Computed values

amorphous Al2O3 with 7.2 OH/nm², MoCl5 adsorbed on a full inhibitor layer of butyl(dimethylamino)dimethylsilane (bound by SiMe2(nBu)(NMe2) + H* → SiC6H15* + C2H7N; 2.7 per nm²), less one molecule per cell,, 1.11 nm² supercell, gas pressure 10 Pa
functional: transition-state theory on optB88-vdW//r²SCAN+rVV10
remark: not checked against measurements; one patch of a glass that a learned potential made; the reference layer relaxed to a lower form; the slab has a lower form; with estimated vibrations
log10 of the equilibrium fractional coverage by the intact molecule at 400 °C, ignoring reactions: -4.9

Si(100) (2×1) reconstructed surface with every dimer atom capped by one H, GeH4 adsorbed, 1.18 nm² supercell, gas pressure 10 Pa
functional: transition-state theory on HSE06-D3(BJ)//r²SCAN+rVV10
remark: not checked against measurements
log10 of the equilibrium fractional coverage by the intact molecule at 250 °C, ignoring reactions: -7.9

O-terminated TiN(111) with 1 ML O on the sites of the next N layer and H on 1/3 of the O atoms, WF6 adsorbed, 0.93 nm² supercell, gas pressure 10 Pa
functional: transition-state theory on optB88-vdW//r²SCAN+rVV10
remark: not checked against measurements; crowded by its periodic images; the adsorbed molecule is an ion
log10 of the equilibrium fractional coverage by the intact molecule at 250 °C, ignoring reactions: -3.2

amorphous SiO2 with 4.1 OH per nm², tetraisopropoxohafnium adsorbed on a full inhibitor layer of acetic acid (bound by AcOH + OH* → C2H3O2* + H2O; 3.4 per nm²), 1.45 nm² cell, gas at 10 Pa
functional: transition-state theory on optB88-vdW//r²SCAN+rVV10
remark: not checked against measurements; one patch of a glass that a learned potential made; the slab has a lower form; with estimated vibrations
log10 of the equilibrium fractional coverage by the intact molecule at 250 °C, ignoring reactions: -1.1

pristine W(110), tetrakis(dimethylamido)hafnium adsorbed on a full inhibitor layer of benzenethiol (bound by PhSH → C6H5* + S* + ½ H2; 2.0 per nm²), 1.48 nm² supercell, gas pressure 10 Pa
functional: transition-state theory on r²SCAN+rVV10
remark: not checked against measurements; with estimated vibrations
log10 of the equilibrium fractional coverage by the intact molecule at 250 °C, ignoring reactions: -6.4

amorphous Si3N4 with 4.3×10¹⁴ cm⁻² NH2 and 4.3×10¹⁴ cm⁻² NH, RuO4 adsorbed on a full inhibitor layer of butyltrihydroxysilane (bound by Si(nBu)(OH)3 + NH2* → SiC4H11O3* + NH3; 3.4 per nm²), less one molecule per cell,, 1.16 nm² supercell, gas pressure 10 Pa
functional: transition-state theory on optB88-vdW//r²SCAN+rVV10
remark: not checked against measurements; one patch of a glass that a learned potential made; the reference layer relaxed to a lower form; the slab has a lower form; with estimated vibrations
log10 of the equilibrium fractional coverage by the intact molecule at 250 °C, ignoring reactions: -3.1

wurtzite CoO(0001) with 5.7 bridging OH per nm² (a model of cobalt's native oxide), MoO2Cl2 adsorbed on a full inhibitor layer of acetic acid (bound by AcOH + OH* → C2H3O2* + H2O; 5.7 per nm²), 1.40 nm² cell, gas at 10 Pa
functional: transition-state theory on r²SCAN+rVV10
remark: not checked against measurements; its electronic state is in doubt; with estimated vibrations
log10 of the equilibrium fractional coverage by the intact molecule at 400 °C, ignoring reactions: -10.7

pristine Ru(0001), dichlorobis(cyclopentadienyl)hafnium adsorbed on a full inhibitor layer of bis(dimethylamino)dimethylsilane (bound by SiMe2(NMe2)2 → SiC6H17N2* + ½ H2; 1.9 per nm²), 1.57 nm² supercell, gas pressure 10 Pa
functional: transition-state theory on rev-vdW-DF2//r²SCAN+rVV10
remark: not checked against measurements; with estimated vibrations
log10 of the equilibrium fractional coverage by the intact molecule at 250 °C, ignoring reactions: -9.2

amorphous Ta2O5 with 4.7 OH per nm², bis(ethylcyclopentadienyl)ruthenium adsorbed on a full inhibitor layer of trimethoxy(propyl)silane (bound by Si(nPr)(OMe)3 + H* → SiC5H13O2* + CH4O; 1.6 per nm²), less one molecule per cell,, 1.27 nm² cell, gas at 10 Pa
functional: transition-state theory on rev-vdW-DF2//r²SCAN+rVV10
remark: not checked against measurements; one patch of a glass that a learned potential made; the slab has a lower form; with estimated vibrations
log10 of the equilibrium fractional coverage by the intact molecule at 250 °C, ignoring reactions: -5.4

amorphous HfO2 with 6.7 OH/nm², pyridine adsorbed, 1.19 nm² supercell, gas pressure 10 Pa
functional: transition-state theory on HSE06-D3(BJ)//r²SCAN+rVV10
remark: not checked against measurements; one patch of a glass that a learned potential made
log10 of the equilibrium fractional coverage by the intact molecule at 250 °C, ignoring reactions: -0.1

amorphous TiO2 with 4.1 OH/nm², tricarbonyl(trimethylenemethane)ruthenium adsorbed on a full inhibitor layer of butylphosphonic acid (bound by BuPO3H2 + OH* → PC4H10O3* + H2O; 3.4 per nm²), less one molecule per cell,, 1.46 nm² supercell, gas pressure 10 Pa
functional: transition-state theory on optB88-vdW//r²SCAN+rVV10
remark: not checked against measurements; a better pose may have been missed; one patch of a glass that a learned potential made; the reference layer relaxed to a lower form; with estimated vibrations
log10 of the equilibrium fractional coverage by the intact molecule at 250 °C, ignoring reactions: -7.7

bare Cu(111), (cyclopentadienyl)tris(dimethylamido)hafnium adsorbed, 0.88 nm² cell, gas at 10 Pa
functional: transition-state theory on r²SCAN+rVV10
remark: crowded by its periodic images
log10 of the equilibrium fractional coverage by the intact molecule at 250 °C, ignoring reactions: -4.8

bare Mo(110), MoCl5 adsorbed on a full inhibitor layer of trimethylamine (bound by NMe3 → C3H8N* + ½ H2; 3.3 per nm²), 1.54 nm² cell, gas at 10 Pa
functional: transition-state theory on rev-vdW-DF2//r²SCAN+rVV10
remark: not checked against measurements; the inhibitors move aside, over an unknown barrier; with estimated vibrations
log10 of the equilibrium fractional coverage by the intact molecule at 400 °C, ignoring reactions: 0.0

H/Co(0001) (θ = 1 ML, fcc hollows), (dimethylamino)trimethylsilane adsorbed, 0.84 nm² supercell, gas pressure 10 Pa
functional: transition-state theory on rev-vdW-DF2//r²SCAN+rVV10
remark: not checked against measurements; another reaction may be faster
log10 of the equilibrium fractional coverage by the intact molecule at 250 °C, ignoring reactions: -7.7

Ge(100) (2×1) reconstructed surface with every dimer atom capped by one H, SnCl4 adsorbed, 1.28 nm² supercell, gas pressure 10 Pa
functional: transition-state theory on HSE06-D3(BJ)//r²SCAN+rVV10
remark: not checked against measurements
log10 of the equilibrium fractional coverage by the intact molecule at 250 °C, ignoring reactions: -6.8